Task: estimate the r2SCAN+U result for the (10-11) facet of MoLa3O6 [R-3, no. 148] (top layer half a layer of Mo, then O, from the bulk band edges).
Answer: conduction band minimum below the vacuum level 0.82 eV

Q: What does r2SCAN give for the (120) facet of CdAg2SiS4 [Pmn21, no. 31] (top layer Ag, then S, Cd (out of CdS), S (out of CdS) and S, from the bulk band edges)?
A: The conduction band minimum below the vacuum level is 4.04 eV.